Task: estimate the PBEsol result for RbNiCl3 (P63/mmc) (+2% uniaxial strain along [0001]).
Answer: total magnetic moment per atom 0.40 μB per atom

Task: estimate the r2SCAN result for Ba3FeVO7 (I4mm).
Answer: total magnetic moment per atom 0.00 μB per atom

Q: What does PBEsol give for Mn$_{2}$Ni$_{4}$ZnGe (C2/m) (under uniaxial strain of +2.4% in the [001] direction, other dimensions fixed)?
A: The total magnetic moment per atom is 1.01 μB per atom.

Q: What does PBE give for BaSrMn$_{2}$O$_{5}$ (Pmc2$_{1}$) (FM state)?
A: The total magnetic moment per atom is 0.89 μB per atom.